InBi<sub>2</sub>Se<sub>4</sub> [R-3m], isolated sheet, 1 layer by LDA+SOC -> vacuum work function 4.9 eV